According to PBE0@PBE, a free-standing 2D crystal of WMoS3Se (uniaxially strained in-plane by +1.6%, normal to a shortest lattice vector) has a theoretical band gap E_g of 2.76 eV.

At the GW (G0W0 from PBE) level, α-lithium metaaluminate (uniaxial [0001] strain of +0.5%) shows a theoretical band gap E_g of 9.26 eV.

At the GGA-PBE level, orthorhombic GeSiO4 [Fmmm, no. 69] (at 12 GPa) shows a theoretical band gap E_g of 4.74 eV.

According to HSE06@PBE, moganite (silicon dioxide) (uniaxial [001] strain of +2%) has a theoretical band gap E_g of 7.70 eV. Experimentally, unstrained SiO2 (phase not stated) has a band gap of 9.0 eV (300 K).

At the rSCAN level, cubic CoFe [Pm-3m, no. 221] (uniaxial [111] strain of -1%) shows a theoretical band gap E_g of 0.00 eV. When unstrained CoFe (phase not stated) is measured, the band gap is 0 eV (metallic, no gap).

According to r2SCAN+D3(BJ), In2GaSb3 [Cm] has a theoretical band gap E_g of 0.00 eV.

According to PBE+D3(BJ), γ-indium monoselenide (uniaxial [0001] strain of -3%) (remark: doubtful: the gap is so narrow that the bands may be crossed or inverted) has a theoretical band gap E_g of 0.11 eV. Experimentally, unstrained InSe (γ, R3m) has a band gap of 1.26 eV (single crystal, 300 K, direct).

According to SCAN, orthorhombic Al6P5As [C222, no. 21] has a theoretical band gap E_g of 1.79 eV.

According to HSEsol, tetragonal BaTaAsO2 [P4/mmm, no. 123] has a theoretical band gap E_g of 0.00 eV.

At the WC level, trigonal TiSiC2 [P3m1, no. 156] shows a theoretical band gap E_g of 1.03 eV.

At the HSE06@PBE level, Ge2As2Te5 [P-3m1] (+1% biaxial strain in the (0001) plane) (remark: doubtful: the k-points may have missed a band edge, or a crossing of bands) shows a theoretical band gap E_g of 0.51 eV.

At the HSE06 hybrid DFT level, rhombohedral BFO [R3c, no. 161] (at 4.5 GPa) shows a theoretical band gap E_g of 3.23 eV.

According to HSE06@PBE, orthorhombic GaAl7N8 [Cmmm, no. 65] has a theoretical band gap E_g of 4.78 eV.

According to HSEsol, orthorhombic TiHf2O6 [C222, no. 21] has a theoretical band gap E_g of 5.99 eV.

According to DFT-LDA, orthorhombic MgCd4Te5 [Imm2, no. 44] ((010) in-plane biaxial strain of +3.6%, no out-of-plane cell relaxation) has a theoretical band gap E_g of 0.39 eV.

At the WC level, cubic MnZn [Pm-3m, no. 221] (lattice fixed to that of AgZn) shows a theoretical band gap E_g of 0.00 eV.